First-principles data

1. Ru(acac)2(CO)2 adsorbed on Ru(0001) precovered with 5.7 NH per nm², 1.59 nm² cell, acac: acetylacetonate: rev-vdW-DF2 Bader charge on the adsorbate (net) -1.16 e, work-function difference between the surface with and without the adsorbate -0.43 eV, harmonic ν_max of the adsorbate 3110 cm-1
2. MoO₂Cl₂ on C₂H₅-precovered Mo(110) (3.6 C₂H₅/nm²), A = 1.12 nm²: rev-vdW-DF2 (remark: it may split as it lands) Bader charge on the adsorbate (net) -2.26 e, work-function difference between the surface with and without the adsorbate 0.89 eV, harmonic ν_max of the adsorbate 502 cm-1
3. adsorbed CH on Rh(111) with preadsorbed Si at 15.9 atoms/nm², A = 1.01 nm²: rev-vdW-DF2 Bader charge on the adsorbate (net) -1.77 e, work-function difference between the surface with and without the adsorbate -0.26 eV, harmonic ν_max of the adsorbate 3041 cm-1
4. benzotriazole adsorbed on Si0.5Ge0.5(100)-(2×1), with one H on each dimer atom, non-dissociative adsorption, θ = 0.82 nm⁻²: r2SCAN+rVV10 (remark: one random arrangement of the alloy) Bader charge on the adsorbate (net, positive for electron loss) -0.01 e, vacuum level shift upon adsorption -0.01 eV
5. BH₃ on unpassivated, bare Co(0001), non-dissociative adsorption, θ = 1.19 nm⁻²: r2SCAN+rVV10 Bader charge on the adsorbate (net, positive for electron loss) -0.46 e, ΔΦ_ads -0.18 eV, unsigned net spin moment of the adsorbate by Hirshfeld population analysis 0.00 μB
6. octafluorocyclobutane adsorbed on Si(100)-(2×1), with one H on each dimer atom, coverage 0.85 per nm², intact: r2SCAN+rVV10 Bader charge on the adsorbate (net, positive for electron loss) -0.05 e, vacuum level shift upon adsorption 0.01 eV
7. NH₃ adsorbed on α-cristobalite SiO₂(101) with a mixed termination of 2.4 trimethylsiloxy and 2.4 OH nm⁻², non-dissociative adsorption, θ = 0.61 nm⁻²: r2SCAN+rVV10 (remark: one of several forms of this termination) Bader charge on the adsorbate (net, positive for electron loss) 0.07 e, vacuum level shift upon adsorption -0.22 eV
8. SiClI adsorbed on Si-terminated HfSi(210) (axes b < c < a): rev-vdW-DF2 Bader charge on the adsorbate (net) -0.69 e, ΔΦ_ads at an area of 1.07 nm² per adsorbate 0.10 eV, harmonic ν_max of the adsorbate 335 cm-1
9. B₂H₆ on unpassivated, bare W(110), non-dissociative adsorption, θ = 0.88 nm⁻²: r2SCAN+rVV10 (remark: partly dissociated, with a bond stretched by over 18%; at best metastable, as a reacted form is lower in r2SCAN+rVV10) Bader charge on the adsorbate (net, positive for electron loss) -0.57 e, ΔΦ_ads -0.01 eV
10. SiMe2(NMe2)2 adsorbed on amorphous Al2O3 with 7.2 OH per nm², coverage 0.90 per nm², intact: r2SCAN+rVV10 (remark: one small patch, and a learned potential made the glass; the surface is metastable, as it has a lower form) Bader charge on the adsorbate (net, positive for electron loss) 0.06 e, vacuum level shift upon adsorption -1.09 eV
11. AlHCl on Al/Rh-terminated RhAl(110): rev-vdW-DF2 (remark: a bond is so stretched that an adsorbate may be little more than its pieces) Bader charge on the adsorbate (net) 0.81 e, ΔΦ_ads at an area of 1.01 nm² per adsorbate 0.25 eV, harmonic ν_max of the adsorbate 1764 cm-1
12. clean MgO(100) with adsorbed ZrCl₄, non-dissociative adsorption, θ = 0.71 nm⁻²: r2SCAN+rVV10 (remark: a bond of the surface opens) Bader charge on the adsorbate (net, positive for electron loss) -0.42 e, vacuum level shift upon adsorption 0.96 eV
13. MgCp2 adsorbed on hydroxylated monoclinic HfO2(-111), with 2.3 terminal OH, 2.3 bridging OH and 2.3 H2O per nm², non-dissociative adsorption, θ = 0.76 nm⁻²: r2SCAN+rVV10 (remark: partly dissociated, with a bond stretched by over 18%; a bond of the surface opens) Bader charge on the adsorbate (net, positive for electron loss) 0.15 e, vacuum level shift upon adsorption 0.28 eV
14. butanal adsorbed on β-Si3N4(0001) with 6.0 F and 6.0 NH per nm², non-dissociative adsorption, θ = 0.67 nm⁻²: r2SCAN+rVV10 Bader charge on the adsorbate (net, positive for electron loss) 0.04 e, vacuum level shift upon adsorption -0.68 eV
15. cyclo-CCHCH(O)CHCHCH adsorption structure on Ir(211): rev-vdW-DF2 Bader charge on the adsorbate (net) -0.64 e, ΔΦ_ads at an area of 1.09 nm² per adsorbate -0.56 eV, harmonic ν_max of the adsorbate 3051 cm-1
16. Al(EtCp)Cl adsorbed on Al/Co-terminated CoAl(110): rev-vdW-DF2 Bader charge on the adsorbate (net) -0.38 e, ΔΦ_ads at an area of 0.91 nm² per adsorbate -0.38 eV, harmonic ν_max of the adsorbate 3038 cm-1
17. CH3CH adsorbed on N/Ti-terminated TiN(100): rev-vdW-DF2 Bader charge on the adsorbate (net) -0.12 e, ΔΦ_ads at an area of 1.07 nm² per adsorbate -0.05 eV, harmonic ν_max of the adsorbate 2986 cm-1
18. NH₃ on an unsupported h-BN monolayer, non-dissociative adsorption, θ = 0.74 nm⁻²: r2SCAN+rVV10 Bader charge on the adsorbate (net, positive for electron loss) 0.00 e, vacuum level shift upon adsorption -0.21 eV
19. NH₂ on mono-H-terminated Ge(100)-(2×1), both dimer atoms carrying one H each, non-dissociative adsorption, θ = 0.78 nm⁻²: r2SCAN+rVV10 (remark: at best metastable, as a reacted form is lower in r2SCAN+rVV10; a bond of the surface opens) Bader charge on the adsorbate (net, positive for electron loss) -0.52 e, vacuum level shift upon adsorption -0.18 eV, unsigned net spin moment of the adsorbate by Hirshfeld population analysis 0.01 μB